Calculated properties

| Compound | Space group | Theory | Result |
|---|---|---|---|
| NbCoNiPt | Pmmm | r2SCAN | minimum niobium–cobalt bond distance d_min 2.62 Å; minimum nickel–platinum bond distance d_min 2.62 Å |
| Cu2Al6O5(BO3)4 | Cm | r2SCAN+U | minimum boron–oxygen bond distance d_min 1.36 Å; minimum aluminum–oxygen bond distance d_min 1.79 Å; minimum copper–oxygen bond distance d_min 1.86 Å |
| ScRhSb2 | P-3m1 | r2SCAN | minimum rhodium–antimony bond distance d_min 2.71 Å; minimum scandium–rhodium bond distance d_min 2.91 Å |
| Cs2HgTl2Te2 | C2/m | r2SCAN+rVV10 | minimum thallium–tellurium bond distance d_min 3.15 Å; minimum mercury–thallium bond distance d_min 3.21 Å; minimum cesium–mercury bond distance d_min 3.73 Å |
| CoFeTi4S8 | P-1 | r2SCAN | minimum cobalt–sulfur bond distance d_min 2.38 Å; minimum iron–sulfur bond distance d_min 2.40 Å; minimum titanium–sulfur bond distance d_min 2.41 Å |
| Mg2PdSn | Pmmn | r2SCAN | minimum magnesium–palladium bond distance d_min 2.91 Å; minimum magnesium–tin bond distance d_min 2.93 Å |
| Ag3TaF8 | C222 | r2SCAN+rVV10 | minimum tantalum–fluorine bond distance d_min 1.89 Å; minimum silver–fluorine bond distance d_min 2.11 Å |
| La2Fe2Si2N | C2/m | r2SCAN | minimum iron–nitrogen bond distance d_min 1.82 Å; minimum iron–silicon bond distance d_min 2.35 Å; minimum lanthanum–nitrogen bond distance d_min 2.69 Å |
| BaNiRhAs2 | I-4m2 | r2SCAN | minimum nickel–arsenic bond distance d_min 2.40 Å; minimum rhodium–arsenic bond distance d_min 2.40 Å; minimum barium–arsenic bond distance d_min 3.45 Å |
| Ba2Pd2Ga | C2/c | r2SCAN | minimum palladium–gallium bond distance d_min 2.62 Å; minimum barium–palladium bond distance d_min 3.23 Å |
| Cu6SnGe | P-6m2 | r2SCAN | NN Cu–Cu separation 2.53 Å; minimum copper–germanium bond distance d_min 2.64 Å; minimum copper–tin bond distance d_min 2.68 Å |
| V4Rh3Ir | Pmc2_1 | r2SCAN | NN V–V separation 2.35 Å; minimum vanadium–iridium bond distance d_min 2.62 Å; minimum vanadium–rhodium bond distance d_min 2.62 Å |
| Zr3TiSb4 | R3 | r2SCAN | minimum titanium–antimony bond distance d_min 2.86 Å; minimum zirconium–antimony bond distance d_min 2.93 Å |
| KNaRhCl6 | P312 | r2SCAN+rVV10 | minimum rhodium–chlorine bond distance d_min 2.32 Å; minimum sodium–chlorine bond distance d_min 2.74 Å; minimum potassium–chlorine bond distance d_min 3.06 Å |
| TiRhPd | P6_3/mmc | r2SCAN | minimum titanium–rhodium bond distance d_min 2.52 Å; NN Pd–Pd separation 2.68 Å |
| Cu2ZnF6 | Pnnm | r2SCAN+U | minimum copper–fluorine bond distance d_min 1.89 Å; minimum zinc–fluorine bond distance d_min 2.00 Å |
| YCo2Ga3 | P6/mmm | r2SCAN | minimum cobalt–gallium bond distance d_min 2.48 Å; minimum yttrium–cobalt bond distance d_min 3.01 Å |
| Cu2AuZn3 | Cmmm | r2SCAN | minimum copper–zinc bond distance d_min 2.54 Å; minimum gold–zinc bond distance d_min 2.64 Å |
| LuB4 | P4/mbm | r2SCAN | NN B–B separation 1.60 Å; minimum lutetium–boron bond distance d_min 2.70 Å |
| Sr3Fe2VO9 | P-3m1 | r2SCAN+U | minimum vanadium–oxygen bond distance d_min 1.88 Å; minimum iron–oxygen bond distance d_min 1.92 Å; minimum strontium–oxygen bond distance d_min 2.73 Å |
| K2MnV4O12 | P2_1/c | r2SCAN+U | minimum vanadium–oxygen bond distance d_min 1.62 Å; minimum manganese–oxygen bond distance d_min 2.10 Å; minimum potassium–oxygen bond distance d_min 2.76 Å |
| GdPd2Ge | Pnma | r2SCAN | minimum palladium–germanium bond distance d_min 2.52 Å; minimum gadolinium–germanium bond distance d_min 3.03 Å |
| Ac2CuPdO6 | P21/c | r2SCAN+U | minimum copper–oxygen bond distance d_min 1.98 Å; minimum palladium–oxygen bond distance d_min 2.01 Å; minimum actinium–oxygen bond distance d_min 2.54 Å |
| C30H44P2PtS2 | P-1 | r2SCAN+rVV10 | minimum carbon–hydrogen bond distance d_min 1.08 Å; NN C–C separation 1.23 Å; minimum carbon–sulfur bond distance d_min 1.76 Å; minimum carbon–phosphorus bond distance d_min 1.82 Å; minimum platinum–carbon bond distance d_min 1.99 Å |
| Sr2ZrTcO6 | P4/mmm | r2SCAN | minimum technetium–oxygen bond distance d_min 1.98 Å; minimum zirconium–oxygen bond distance d_min 2.03 Å; minimum strontium–oxygen bond distance d_min 2.82 Å |
| Sc4Mg5Zr | P4/mmm | r2SCAN | minimum magnesium–zirconium bond distance d_min 3.07 Å; minimum scandium–magnesium bond distance d_min 3.08 Å |
| SrAu2Al2 | P4/nmm | r2SCAN | minimum gold–aluminum bond distance d_min 2.59 Å; minimum strontium–gold bond distance d_min 3.43 Å |
| NbNi4Zn | F-43m | r2SCAN | NN Ni–Ni separation 2.33 Å; minimum niobium–nickel bond distance d_min 2.74 Å; minimum nickel–zinc bond distance d_min 2.74 Å |
| SrFe2IrO6(O2) | P-1 | r2SCAN+U | NN O–O separation 1.47 Å; minimum iron–oxygen bond distance d_min 1.91 Å; minimum iridium–oxygen bond distance d_min 1.91 Å; minimum strontium–oxygen bond distance d_min 2.47 Å |
| HgAlCl5 | P-1 | r2SCAN+rVV10 | minimum aluminum–chlorine bond distance d_min 2.12 Å; minimum mercury–chlorine bond distance d_min 2.35 Å |
| C2H10Ga2Ge4N2O12 | P-1 | r2SCAN+rVV10 | minimum nitrogen–hydrogen bond distance d_min 1.02 Å; minimum hydrogen–carbon bond distance d_min 1.09 Å; minimum hydrogen–oxygen bond distance d_min 1.67 Å; minimum germanium–oxygen bond distance d_min 1.73 Å; minimum gallium–oxygen bond distance d_min 1.82 Å |
| C16H16CuO4 | P-1 | r2SCAN+rVV10 | minimum hydrogen–carbon bond distance d_min 1.08 Å; minimum carbon–oxygen bond distance d_min 1.27 Å; NN C–C separation 1.39 Å; minimum copper–oxygen bond distance d_min 1.89 Å |